| compound | space group | case | functional | result |
|---|---|---|---|---|
| AlGaPbBr₆ | R3 | - | rev-vdW-DF2 | calculated energy gap 2.58 eV |
| ordered Mg₀.₈Zn₀.₂Y | P4/mmm | - | LDA | DOS within ~0.2 eV of EF 1.254 states/eV per atom |
| PtAgCu₆ | P4/mmm | - | r2SCAN | lattice parameter along the a axis 3.711 angstrom; lattice constant c 7.382 angstrom |
| LiPdH | P4/mmm | (110) face, 3.9-Å-thick slab | r2SCAN | conduction band minimum below the vacuum level 4.42 eV |
| SrTa₃O₆ | R3m | - | vdW-DF-cx | DOS within ~0.4 eV of EF 0.411 states/eV per atom |
| HfPd₁₄Ag | P4/mmm | neutral Pd vacancy (site 5 of 5), 32-atom supercell, referenced to the pure elements | PBEsol | defect formation enthalpy ΔHf 1.56 eV |
| RbHS | P21/m | (010) surface, 15.1 Å film | HSE06 | calculated energy gap 3.93 eV |
| Fr₄ZnP₂ | R3̄m | neutral Zn vacancy, 28-atom supercell, referenced to the pure elements | r2SCAN | defect formation enthalpy ΔHf 2.76 eV |
| HfZr₂MoC₄ | P1̄ | substitutional Ge on the C site (next to 2 Hf, 1 Mo and 3 Zr), substitution level 1/16 | optB88-vdW | DOS within ~0.4 eV of EF 0.349 states/eV per atom |
| AuPd2InSn2 | P-3m1 | (11-20) surface, 9.1 Å film | PBEsol | work function φ 4.62 eV |
| Au₃Cu₅Sn₈ | P3̄m1 | neutral Sn vacancy (site 4 of 4), supercell of 48 atoms | r2SCAN | DOS within ~0.4 eV of EF 0.333 states/eV per atom |
| SrPd₂Bi₂ | P1̄ | neutral Pd self-interstitial, supercell of 30 atoms | HSE06 | DOS within ~0.4 eV of EF 0.373 states/eV per atom |